Computed values

- TiCoPtGa (I-4m2), (100) surface, 9.6 Å film: DFT (LDA) work function 4.5 eV
- HfZrCoNi(110) surface (Amm2), t_film = 3.8 Å: DFT-HSE06 density of states within about 0.2 eV of the Fermi level 0.647 states/eV per atom
- Zr4FeCu3 (P4/mmm): DFT-HSE06 density of states within about 0.2 eV of the Fermi level 0.514 states/eV per atom, spin polarisation near the Fermi level -15.86 %, largest spin moment on one atom 2.134 μB
- RbGdTe4(100) surface (P4/nbm), t_film = 6.8 Å: DFT-PBEsol net moment 1.2 μB/atom
- AgNCO (Cmcm), point defect Fe_Ag, 1/8 substitution: vdW-DF2 (remark: doubtful: the cell isn't fully relaxed) net spin moment of the cell 3 μB, largest spin moment on one atom 2.845 μB
- Y2IrRh (P4/mmm), point defect Fe_Rh, 1/8 substitution: DFT-r2SCAN density of states within about 0.4 eV of the Fermi level 0.441 states/eV per atom, spin polarisation near the Fermi level -4.39 %, net spin moment of the cell 3.221 μB, largest spin moment on one atom 3.120 μB
- MnCo4In (F-43m), neutral point defect Vac_Mn, 24-atom supercell: PBEsol+DMFT largest lasting moment of a d shell in the paramagnet 3.716 μB, largest instantaneous moment of a d shell 3.843 μB
- ramsdellite titanium dioxide, point defect Ag_Ti, 1/8 substitution: DFT-PBEsol net spin moment of the cell 0.994 μB, largest spin moment on one atom 0.295 μB
- Ti4RuNi3Si4 (Pm), neutral Si vacancy (site 4 of 4), 24-atom cell: DFT-r2SCAN mean outward shift of the defect site's first shell of neighbours -0.072 Å, largest shift of a host atom 0.223 Å
- MoRu3Al2 (P4/mmm), point defect Ge_Al, 1/8 substitution: AM05 density of states within about 0.4 eV of the Fermi level 0.594 states/eV per atom
- Ti2CSn (C2/m): DFT (LDA) density of states within about 0.4 eV of the Fermi level 0.606 states/eV per atom
- CrWN2(11-20) surface (R3m), t_film = 4.3 Å: DFT-PBEsol (remark: not the ground state) density of states within about 0.2 eV of the Fermi level 0.704 states/eV per atom, spin polarisation near the Fermi level 7.61 %, largest spin moment on one atom 1.086 μB
- NaCdAs(001) surface (Pnma), t_film = 8.0 Å: HISS calculated smallest direct gap 0.857 eV
- Y3RuAu2(101) surface (P4/mmm), t_film = 9.9 Å: DFT-r2SCAN calculated band gap 0.0 eV
- Mo6IrCu (Pm-3), Li substituting for Cu, 1 in 4: GAM substitution energy 1.1 eV
- RuSeTe (P21/c), point defect P_Te, 1/8 substitution: MACE-MPA-0 (machine-learned potential) substitution energy 0.2 eV
- Hg3ZnTe4 (R3m), (11-20) surface, 11.3 Å film: PBEsol+D3 (remark: doubtful: it includes the strain energy of another functional's geometry) surface energy 0.4 J/m2
- CaSb2F12 (P-1): MS1 mean electron mass 0.93 m_e
- NbCo3Ni3Al (Amm2), neutral point defect Vac_Co (site 2 of 2), 32-atom supercell: DFT-PBEsol density of states within about 0.4 eV of the Fermi level 1.045 states/eV per atom, spin polarisation near the Fermi level -32.39 %, net spin moment of the cell 8.927 μB, largest spin moment on one atom 0.888 μB
- PtAgCu8Al2 (P1), point defect Li_Ag, 1/4 substitution: DFT (LDA) density of states within about 0.4 eV of the Fermi level 0.276 states/eV per atom
- Rb2LiCrI6(10-10) surface (P-3m1), t_film = 20.5 Å: DFT (LDA) ionization energy 5.4 eV
- MnP-type IrSi (Pnma), (110) surface, 8.4 Å film: PET-MAD-S 1.6 (machine-learned potential) surface energy 2.3 J/m2
- ordered AlAs0.8Sb0.2 (Cm), neutral point defect Vac_Sb, 50-atom supercell, referenced to the pure elements: PET-OMat-S (machine-learned potential) defect formation energy 2.6 eV
- Rb2NiAs2(100) surface (Cmcm), t_film = 13.5 Å: BEEF-vdW work function 2.8 eV
- Ga6Se5S (P3m1), neutral point defect Se_i, 36-atom supercell, referenced to the pure elements: r²SCAN+D3(BJ) defect formation energy 1.9 eV
- Fe7Pt6 (R-3m): PET-OMat-S (machine-learned potential) volume 13 Å³/atom
- ordered In0.75Ga0.25Te0.25Se0.75 (R3m): r²SCAN+D3(BJ) lattice constant a 4.030 Å, lattice constant c 50.70 Å
- Mg2ScPd3 (P4/mmm), neutral point defect H_i, 24-atom supercell, referenced to the pure elements: WC (remark: doubtful: it includes the strain energy of another functional's geometry) defect formation energy -0.4 eV
- Ti2HgBr4 (C2/m), (010) surface, 8.6 Å film: DFT-r2SCAN ionization energy 4.4 eV
- SrV2O5 (Pmmn), point defect Fe_V, 1/8 substitution: DFT-r2SCAN substitution energy 3.5 eV
- Hg3Zn3S4Se2 (Cm), neutral Hg-on-Se antisite (next to 1 Hg and 3 Zn), 36-atom cell: DFT-HSE06 calculated widest gap near the Fermi level 0.738 eV, calculated gap between filled and empty levels 0.738 eV
- HfZr3S6Se2 (P2/m), V substituting for Zr (site 3 of 3), 1 in 6: rVV10 net spin moment of the cell 1 μB, largest spin moment on one atom 1.176 μB